PET-OMat-S (machine-learned potential) predicts that a neutral Ni vacancy in YNi4In (F-43m) (24-atom cell, from the pure elements) has a formation enthalpy of 1.5 eV.
HSE06 predicts that HfTa2NbC4 (R3m) has a calculated energy gap of 0.0 eV.
HSE06 predicts that a (100) slab of ordered Cd0.2Zn0.8S0.2Se0.8 (I-4m2) (8.0 Å slab) has a calculated direct gap E_g,dir of 2.617 eV.
HSE06 gives the neutral point defect O_i in B5PAs2Sb2 (Imm2) (50-atom cell, μ_i = μ_i(pure element)) (remark: doubtful: it includes the strain energy of another functional's geometry) a formation enthalpy of -1.7 eV.